DFT results

SiH3(NMe2) adsorbed on Ge(111), with one Cl on each top Ge atom (molecularly adsorbed at 0.80 per nm²) was studied in r²SCAN+rVV10, where its deformation energy of the surface equals 0.00 eV, its deformation energy of the adsorbate equals 0.00 eV, its interaction energy of the deformed adsorbate and surface equals -0.37 eV and its nonlocal dispersion term of the adsorption energy equals -0.22 eV. Within DD-PBE0 on HSE06 geometries, Hf on the Al site paired with a H interstitial defect in wurtzite AlN (charge -1, spin 1/2, about C1 symmetry, nucleus: Al with 4 N at 1.88 to 1.95 Å, 3.01 Å from the atom with the most spin) is found to have a quadrupole coupling eQVzz/h of ²⁷Al of -2.63 MHz and a net spin on the atom (in its Voronoi cell) of 0.140 electrons. interstitial C near the interface of Al2O3 on 4H-SiC(0001) (4.4 Å into the 4H-SiC from interface 1, the Si face, (0001), of 4H-SiC against Al2O3, bonded to 1 C + 2 Si at charge +2, bonded to 1 C + 3 Si at charge -2) was studied in HSE06 hybrid DFT (remark: one site in one model; this method missed its lab check), where its vertical level above valence band of 4H-SiC (charge +2 to +1) equals 1.54 eV, its relaxation energy after the vertical transition (charge +2 to +1) equals 0.61 eV, its vertical level above valence band of 4H-SiC (charge +1 to +2) equals 0.34 eV, its relaxation energy after the vertical transition (charge +1 to +2) equals 0.59 eV and its mass-weighted displacement ΔQ between the charge states (+2/+1) equals 1.4 amu^½ Å. Within r²SCAN ΔSCF on r²SCAN+rVV10 geometries, an O atom (in CH3O3Zn; bonded to C, O and Zn) of the adsorbed product of the step O-ZnMe* + O3 → O-Zn(OOOMe)* (earlier: ZnMe2 binds at O-H and loses Me as CH4) on α-cristobalite SiO2 (101) with silanol number αOH = 4.9 nm⁻² (single silanols) (surface concentration Γ = 0.61 nm⁻²) (remark: not checked against measurements; the product may have lower forms) is found to have an initial-state part of the O 1s shift (relative to O bonded to O in gaseous O3) of -0.32 eV. Within LAK ΔSCF on r²SCAN geometries, an O atom (of a hydroxyl; neighbours In at 2.19 Å (which has 5 O), In at 2.31 Å (6 O), In at 2.47 Å (5 O); H at 0.974 Å; 0.97 Å from the defect) at interstitial H (charge +1; as a hydroxyl; nearest metals In at 2.6 Å, In at 2.7 Å, In at 3.1 Å, In at 3.3 Å and In at 3.4 Å) in In2O3 in the amorphous state (remark: a learned potential made the glass; includes a lasting rearrangement of the glass; without the cell's charged background, about 0.2 eV higher per unit of positive charge) is found to have a core-level O 1s binding-energy shift (relative to its element's mean in the defect-free film) of 1.32 eV. The ligand transfer O* + CH3COCl → O-CO(CH3)* + Cl*, which hands Cl to a top Hf atom (originally bonded to 6 O) on clean (-111) facet of m-HfO2 (lateral cell area of 1.31 nm²) was studied in r²SCAN+rVV10 (remark: not checked against measurements; no saddle was found; the barrier from the intact adsorbed state is unknown), where its activation barrier (from the start of the path) equals 0.00 eV. Rh(CH2CHCH2)(CO)2* → Rh(CO)2* + CH2CHCH2* on the Al/Rh-terminated RhAl(110) surface with 15.8 preadsorbed Al atoms/nm² (simulation cell of 1.01 nm² in the surface plane) was studied in optB88-vdW//rev-vdW-DF2 (remark: the same calculation in rev-vdW-DF2 missed its lab check on clean surfaces' barriers; the surface itself rearranges; DFT didn't follow the whole path; the saddle is mainly another motion than the bond's breaking; it binds differently on the clean surface), where its energy of the transition state less that on the clean surface, both relative to the gas equals 0.42 eV. Within HSE06 hybrid DFT, an O atom (bonded to 2 Zr at 2.12 to 2.29 Å and 2 Hf at 2.16 to 2.18 Å; 2.5 Å from the defect's centre; 5.2 Å into the orthorhombic Hf0.5Zr0.5O2 from the interface) at an O vacancy (charge 0; 4.5 Å into the orthorhombic Hf0.5Zr0.5O2 from the interface) in a stack of orthorhombic Hf0.5Zr0.5O2(100) film on an amorphous SiO2 substrate (remark: one small model of the interface; the alloy is an ordered stand-in) is found to have an intrinsic-atomic-orbital (IAO) charge of O (ground state) of -0.78 e. Within transition-state theory on HSE06-D3(BJ)//r²SCAN+rVV10, the ligand transfer F* + SiBr4 → Br* + SiFBr3, which hands Br to a top Al atom (originally bonded to 2 O and 2 F) on fluorinated α-Al2O3(0001) with 10.2 F/nm² (lateral cell area of 1.37 nm²) (remark: r2SCAN+rVV10 missed its lab check on barriers; the starting site has a lower form) is found to have a log10 of the rate of crossing the barrier in s⁻¹ (from the gas at 1 Torr, per free site, 150 °C) of -1.2, a log10 of the rate of crossing the barrier in s⁻¹ (from the gas at 1 Torr, per free site, 250 °C) of -1.0, a log10 of the rate of crossing the barrier in s⁻¹ (from the gas at 1 Torr, per free site, 350 °C) of -0.8, a log10 of the rate constant of crossing the barrier in s⁻¹ (from the adsorbed state, 150 °C) of 5.7, a log10 of the rate constant of crossing the barrier in s⁻¹ (from the adsorbed state, 250 °C) of 6.9 and a log10 of the rate constant of crossing the barrier in s⁻¹ (from the adsorbed state, 350 °C) of 7.7. A surface Zn atom (bonded to 3 O, and to O of the adsorbate; 1.2 Å below the adsorbate-free surface's top heavy atom) beside the adsorbed product of the step O-Sn(OMe)3* + H2O → O-Sn(OH)(OMe)2* + MeOH (earlier: Sn(OMe)4 monomer binds at O-H and loses OMe as MeOH) on hydroxylated wurtzite ZnO(0001), with 5.6 bridging OH per nm² (coverage 0.92 per nm²) was studied in PBEsol ΔSCF on r²SCAN+rVV10 geometries (remark: its lab check passed, but had no case like this; the slab has an unscreened polarization field; the slab's own field lowers the top's lines by roughly 0.2 eV against the substrate's; its calibration, in a metal, may not carry over; the product may have lower forms), where its core-level Zn 2p3/2 binding energy (from the vacuum level of the adsorbate-free surface, calibrated to one measured line) equals 1024.31 eV. cyclo[CCHCH(O)CHCH]* + O* → cyclo[CCCHCH(O)CH]* + OH* on Ir(100) was studied in harmonic transition-state theory on RPBE//rev-vdW-DF2, where its log10 of the forward rate constant in s⁻¹ (200 °C, per site at unit coverages) equals 0.5, its log10 of the forward rate constant in s⁻¹ (300 °C, per site at unit coverages) equals 2.7, its log10 of the forward rate constant in s⁻¹ (400 °C, per site at unit coverages) equals 4.2 and its log10 of the backward rate constant in s⁻¹ (300 °C, per site at unit coverages) equals 1.8. C on the O site paired with Mg on the Zr site in monoclinic ZrO2 (P21/c) (charge +1, spin 1/2, on the O site with 3 Zr at a mean 2.09 Å, about C1 symmetry, nucleus: O with 4 Zr at 2.14 to 2.33 Å, 2.62 Å from the atom with the most spin) was studied in r²SCAN on HSE06 geometries (remark: this charge is never the stable one; in a test radical the isotropic part was over 25% off the all-electron value), where its isotropic ¹⁷O hyperfine coupling a equals -10.5 MHz and its axial ¹⁷O hyperfine coupling b (A∥ = a + 2b) equals -2.11 MHz. Zr on the Y site paired with interstitial O in cubic Y2O3 (Ia-3) (charge 0, spin 1/2, on the Y site with 6 O at a mean 2.28 Å, about C1 symmetry, nucleus: O with 1 O at 2.17 Å, 1 Zr at 2.20 Å and 3 Y at 2.27 to 2.48 Å, 2.17 Å from the atom with the most spin) was studied in DD-PBE0 on HSE06 geometries (remark: this charge is never the stable one), where its isotropic ¹⁷O hyperfine coupling a equals -71.6 MHz, its axial ¹⁷O hyperfine coupling b (A∥ = a + 2b) equals -55.4 MHz, its quadrupole coupling eQVzz/h of ¹⁷O equals -4.97 MHz and its net spin on the atom (in its Voronoi cell) equals 0.342 electrons. Hf on the Ga site paired with a Ga vacancy in beta-Ga2O3 (C2/m) (charge 0, spin 1, on the Ga site with 4 O at a mean 1.84 Å and the Ga site with 4 O at a mean 1.84 Å, about C2h symmetry, nucleus: Ga with 6 O at 1.92 to 2.08 Å, 1.98 Å from the atom with the most spin, mean of 4 alike) was studied in DD-PBE0 on HSE06 geometries, where its quadrupole coupling eQVzz/h of ⁶⁹Ga equals 12.7 MHz and its net spin on the atom (in its Voronoi cell) equals -0.006 electrons. Ru (Fm-3m) (constant hydrostatic P = −2 GPa, tension ∥ [111], other σij relaxed, σ and ε referenced to the state under P alone) was studied in DFT (PBEsol) (remark: past the first instability in r2SCAN), where its true tensile stress (at 20% tensile strain) equals 52.8 GPa, its true tensile stress (at 22.5% tensile strain) equals 51.9 GPa and its true tensile stress (at 25% tensile strain) equals 50.3 GPa. a regular As-As bond near the interface of Al2O3 on As-terminated GaAs(001) (1.5 Å into the GaAs from interface 2, the lower As-terminated (001) face of GaAs against Al2O3, total charge +1, reaction: among the atoms of As-H-As, a step that breaks As-H, As-As and O-Al and forms As-As, As-Al and O-H) was studied in r2SCAN meta-GGA (remark: one path at one site in one model; an end point may not be fully relaxed; the products have a lower arrangement; not checked against measurements), where its reaction energy (final less initial state) equals 1.99 eV.